Calculated properties

r2SCAN run on KFeS2 (No. 14) finished: ferromagnetic stabilization energy relative to the lowest competing magnetic order = -564 meV per magnetic atom
r2SCAN+U run on LaGdCuTiO6 (No. 4) (remark: the magnetic order is undecided) finished: ferromagnetic stabilization energy relative to the lowest competing magnetic order = -59 meV per magnetic atom
r2SCAN run on Mn3Al2Si4 (No. 139) (remark: the magnetic order is undecided) finished: ferromagnetic stabilization energy relative to the lowest competing magnetic order = 1 meV per magnetic atom
r2SCAN run on TiNb3 (No. 166) (remark: the magnetic order is undecided) finished: ferromagnetic stabilization energy relative to the lowest competing magnetic order = -3 meV per magnetic atom